| Crystal | Space group | Theory | Remark | Result |
|---|---|---|---|---|
| monoclinic BrCl3Se2Sr4 | Cm, #8 | PBEsol | doubtful | mh* (harmonic average over directions) 0.935 m₀ |
| orthorhombic InK2LiSeTe | I212121, #24 | r2SCAN | doubtful | mh* (harmonic average over directions) 0.900 m₀ |
| NaAsCO | R-3 | r2SCAN | - | mh* (harmonic average over directions) 2.635 m₀ |
| monoclinic BrCl3Cs2InK | Pm, #6 | r2SCAN | doubtful | mh* (harmonic average over directions) 1.478 m₀ |
| monoclinic GeLi2S2Se2Sn | Cm, #8 | mBJ | doubtful | mh* (harmonic average over directions) 0.704 m₀ |
| orthorhombic AuBaLaS2Se | Cmcm, #63 | r2SCAN | - | mh* (harmonic average over directions) 0.658 m₀ |
| tetragonal Ag3I4Li | I-42m, #121 | TM | - | mh* (harmonic average over directions) 0.607 m₀ |
| cubic AlCl6K2Li | Fm-3m, #225 | r2SCAN | doubtful | mh* (harmonic average over directions) 1.271 m₀ |
| trigonal Cl3CsRb2 | P-3m1, #164 | r2SCAN | doubtful | mh* (harmonic average over directions) 1.875 m₀ |
| trigonal KP2RbZn2 | P-3m1, #164 | PBEsol | - | mh* (harmonic average over directions) 0.185 m₀; Hill shear modulus 28.32 GPa; E_VRH 68.84 GPa; stiffness matrix element C11 117.6 GPa; stiffness matrix element C12 32.95 GPa |
| monoclinic Li2LuSe4Y | P2/m, #10 | MGGAC | - | mh* (harmonic average over directions) 0.799 m₀ |
| tetragonal As2CdLi2Mg | P-4m2, #115 | PBEsol | - | mh* (harmonic average over directions) 0.161 m₀; Hill shear modulus 34.61 GPa; E_VRH 84.58 GPa; stiffness matrix element C11 99.47 GPa; stiffness matrix element C12 24.24 GPa |
| rhombohedral BaHfSe3 | R-3c, #167 | PBEsol | - | mh* (harmonic average over directions) 0.199 m₀ |
| monoclinic O7Sb2Zn2 | C2/m, #12 | r2SCAN+D3(BJ)-ATM | - | mh* (harmonic average over directions) 2.655 m₀; max. Γ phonon freq. (computed cell) 940.0 cm⁻¹ |
| Mg4Sb2O | I4/mmm | r2SCAN | - | mh* (harmonic average over directions) 0.354 m₀ |
| monoclinic CKP | Cc, #9 | LAK | doubtful | mh* (harmonic average over directions) 7.924 m₀ |
| cubic CaCs2H6Sr | Fm-3m, #225 | PBEsol | - | mh* (harmonic average over directions) 0.814 m₀; Hill shear modulus 17.81 GPa; E_VRH 42.52 GPa; stiffness matrix element C11 51.45 GPa; stiffness matrix element C12 8.99 GPa |
| rhombohedral CaCl6MgTl2 | R-3, #148 | r2SCAN+rVV10+SOC | - | mh* (harmonic average over directions) 1.813 m₀ |
| tetragonal Cu2LiS4Sb | I-42m, #121 | r2SCAN | - | mh* (harmonic average over directions) 0.357 m₀; max. Γ phonon freq. (computed cell) 387.0 cm⁻¹; mixing energy relative to Cu3SbS4 and Li3SbS4 in the I-42m structure 2.313 meV per atom |
| K4SiGeP4 | I222 | PBEsol | - | mh* (harmonic average over directions) 0.964 m₀; Hill shear modulus 12.67 GPa; E_VRH 32.67 GPa; Hill-averaged Poisson ratio 0.289; longitudinal acoustic velocity (polycrystalline average) 4.282 km s⁻¹ |
| tetragonal AgAlCd2S4 | I-42m, #121 | AM05 | doubtful | mh* (harmonic average over directions) 0.700 m₀ |
| orthorhombic Al3Ga2P3Se3 | Pmm2, #25 | LDA | - | mh* (harmonic average over directions) 0.657 m₀; mixing energy relative to Ga5P3Se3 and Al5P3Se3 in the Pmm2 structure -6.353 meV per atom |
| rhombohedral PRbSn | R3m, #160 | LDA | - | mh* (harmonic average over directions) 0.284 m₀ |
| rhombohedral LiLuSTe | R-3m, #166 | LDA | - | mh* (harmonic average over directions) 0.623 m₀ |